First-principles data

otherwise bare Si(001)-2×1 surface with a full top layer of Sb atoms, neutral Te atom on Si's site, 2.36 nm² supercell by r2SCAN+rVV10 (remark: this method missed its lab check) -> E_seg, 9th → 2nd layer (negative if favorable) -0.78 eV, E(layer 3, between dimer rows) − E(layer 9) -0.03 eV, E_seg, 9th → 4th layer, under a dimer row (negative if favorable) 0.23 eV, segregation energy from the ninth to the sixth atomic layer, negative if favourable -0.04 eV
hydrogen-covered germanium (001) 2×1 surface, neutral N atom on Ge's site, 1.28 nm² supercell by r2SCAN+rVV10 (remark: this method missed its lab check; includes a rearrangement of the surface; may include the trapping of the dopant's carrier) -> E_seg, 9th → 2nd layer (negative if favorable) -0.77 eV, E(layer 3, between dimer rows) − E(layer 9) 0.33 eV, segregation energy from the ninth to the fourth atomic layer (between the dimer rows), negative if favourable 0.22 eV